- the reaction Al(CH3CH(CH2)CH3)2(N(CH3)2)* → Al(CH3CH(CH2)CH3)2* + N(CH3)2* on Al-terminated Al3Ti(110): RPBE//rev-vdW-DF2 (remark: this method puts whole depositions too far uphill) reaction energy at infinite separation of the adsorbed species -0.27 eV
- the reaction Ir(MeCp)(chd)(g) + 9/4 (CH3)3CNH2(g) → Ir(s) + 75/8 C2H4(g) + 9/4 HCN(g), chd: 1,3-cyclohexadiene: RPBE//rev-vdW-DF2 (remark: this method missed its lab check, putting depositions too far uphill) ΔEel for the reaction 7.44 eV, ΔG_rxn (200 °C, each gas at 1 bar) -0.17 eV, ΔG_rxn (300 °C, each gas at 1 bar) -1.57 eV, ΔG_rxn (400 °C, each gas at 1 bar) -2.96 eV
- Σ5 (210)[001] symmetric tilt grain boundary in fcc Al, loaded normal to the GB at 0 K, lateral dimensions fixed, 32-site bicrystal, minimum width 4.0 Å, GB spacing 15 Å, 450 eV cutoff, strain relative to the clean bicrystal length, tension positive: r2SCAN σnn(ε = 16.5%) 10.7 GPa, σnn(ε = 17.25%) 10.8 GPa
- reaction MoH2Cp2* → MoH2(cyclo[CCHCHCHCH])(Cp)* + H* on Si-terminated tetragonal MoSi2(112): rev-vdW-DF2 (remark: this method missed its lab check; the surface itself rearranges; the barrier may be too low, as DFT didn't follow the whole path; a much lower path may exist) activation energy from the adsorbed reactant 1.29 eV, ETS − E(gas-phase reactant) -0.05 eV
- amorphous In-Ga oxide (In:Ga = 1:5), Ga atom (bonded to 4 O; 2.70 Å from the defect) at interstitial H (charge +1; as a hydroxyl; nearest metals Ga at 2.5 Å, Ga at 2.5 Å, Ga at 2.7 Å, Ga at 2.8 Å and Ga at 3.1 Å): HSE06 on r²SCAN geometries (remark: such values missed their lab check; a learned potential made the glass) C_Q(⁷¹Ga) -17.5 MHz
- a-InGaZnO (In:Ga:Zn = 3:1:1), Zn atom (bonded to 4 O; 3.71 Å from the defect) at an O vacancy holding one H (charge -1; as H on metal; the missing O was bonded to 3 In and 1 Ga; nearest metals Ga at 1.7 Å, In at 2.4 Å, In at 2.6 Å, In at 2.9 Å and In at 3.4 Å): HSE06 on r²SCAN geometries (remark: such values missed their lab check; a learned potential made the glass; it may ionize in a larger cell; metals trap two of the electrons, and in HSE06 such forms are almost never as stable as charge +1; includes a lasting rearrangement of the glass) ⁶⁷Zn C_Q -28.0 MHz
- bond scission of adsorbed CH3CO that gives CH3C* and O* on rhodium (111): harmonic transition-state theory on RPBE//rev-vdW-DF2 log10 of the forward rate constant in s⁻¹ at 200 °C -3.0, log10 of the forward rate constant in s⁻¹ at 300 °C -0.3, log10 of the forward rate constant in s⁻¹ at 400 °C 1.6, log₁₀(k_−1/s⁻¹), reverse step, per site with θ = 1 for each reacting adsorbate, T = 300 °C -1.5
- Sc–Ag pair (neutral atoms, isolated), lowest state found, positive when the dipole vector (− to +) points toward Ag: scalar-relativistic r²SCAN μ(R = 0.25 Å) 0.85 D, μ(R = 0.3 Å) -1.19 D, μ(R = 0.35 Å) -2.41 D, μ(R = 0.4 Å) -4.15 D, μ(R = 0.45 Å) -4.96 D, μ(R = 0.5 Å) -3.35 D